compound & space group & case & method & remark & result \\
\hline
Ag2InRh3 & P4/mmm & - & SevenNet-0 (machine-learned potential) & - & shear modulus (Hill average) 41.11 GPa; Young's modulus (Hill average) 113.7 GPa; elastic constant C11 187.1 GPa; elastic constant C12 152.2 GPa; elastic constant C13 151.6 GPa; elastic constant C33 179.3 GPa \\
FeSnY3 & Pm-3m & - & PET-OMat-S (machine-learned potential) & - & shear modulus (Hill average) 22.13 GPa; Young's modulus (Hill average) 58.41 GPa; elastic constant C11 86.42 GPa; elastic constant C12 37.76 GPa; elastic constant C44 20.78 GPa; Poisson's ratio (Hill average) 0.320 \\
AuO6Sb3 & P2/m & - & WC & - & shear modulus (Hill average) 26.91 GPa; Young's modulus (Hill average) 73.36 GPa; Poisson's ratio (Hill average) 0.363; longitudinal speed of sound in a polycrystal 4.119 km/s; transverse speed of sound in a polycrystal 1.911 km/s \\
Co3Ni2Cu & C2/m & - & EAM (force field) & - & shear modulus (Hill average) 70.20 GPa; Young's modulus (Hill average) 185.0 GPa; Poisson's ratio (Hill average) 0.318; longitudinal speed of sound in a polycrystal 5.447 km/s; transverse speed of sound in a polycrystal 2.815 km/s; elastic Debye temperature 419.6 K \\
Hg2MgS6Zn3 & Pm & - & PET-OMat-S (machine-learned potential) & - & shear modulus (Hill average) 22.92 GPa; Young's modulus (Hill average) 60.82 GPa; Poisson's ratio (Hill average) 0.327; longitudinal speed of sound in a polycrystal 4.248 km/s; transverse speed of sound in a polycrystal 2.156 km/s; elastic Debye temperature 253.6 K \\
LiRhSnTi & F-43m & - & PBEsol & - & shear modulus (Hill average) 66.26 GPa; Young's modulus (Hill average) 171.6 GPa; elastic constant C11 195.2 GPa; elastic constant C12 112.0 GPa; elastic constant C44 90.47 GPa \\
Ag2Ga3SnZr2 & Fmmm & - & SevenNet-0 (machine-learned potential) & doubtful: it relaxed to a cell whose proportions differ from the given one's by over 8% & shear modulus (Hill average) 25.53 GPa; Young's modulus (Hill average) 70.10 GPa; Poisson's ratio (Hill average) 0.373; longitudinal speed of sound in a polycrystal 3.985 km/s; transverse speed of sound in a polycrystal 1.794 km/s; elastic Debye temperature 225.8 K \\
Fe3Mn2Ni3Pt2 & P4/mmm & - & PET-OMat-S (machine-learned potential) & - & shear modulus (Hill average) 69.59 GPa; Young's modulus (Hill average) 184.0 GPa; elastic constant C11 267.3 GPa; elastic constant C12 77.90 GPa; elastic constant C13 158.4 GPa; elastic constant C33 244.2 GPa \\
ClF3PdRb2 & Amm2 & on the lattice of K2PdF3Cl & PBEsol & - & shear modulus (Hill average) 15.00 GPa; Young's modulus (Hill average) 39.53 GPa; Poisson's ratio (Hill average) 0.318; longitudinal speed of sound in a polycrystal 3.544 km/s; transverse speed of sound in a polycrystal 1.831 km/s \\
BiF6In & R-3 & - & PET-MAD-S 1.6 (machine-learned potential) & - & shear modulus (Hill average) 13.84 GPa; Young's modulus (Hill average) 32.52 GPa; elastic constant C11 26.27 GPa; elastic constant C12 0.38 GPa; elastic constant C13 19.06 GPa; elastic constant C33 59.08 GPa \\
K2O & P4_2/mnm & - & MACE-MPA-0 (machine-learned potential) & - & shear modulus (Hill average) 9.35 GPa; Young's modulus (Hill average) 24.55 GPa; elastic constant C11 24.36 GPa; elastic constant C12 17.28 GPa; elastic constant C13 18.64 GPa; elastic constant C33 50.02 GPa \\
In2MoO6 & I-42m & - & PET-OMAD-S (machine-learned potential) & - & shear modulus (Hill average) 45.49 GPa; Young's modulus (Hill average) 123.2 GPa; elastic constant C11 174.8 GPa; elastic constant C12 134.7 GPa; elastic constant C13 105.0 GPa; elastic constant C33 232.9 GPa \\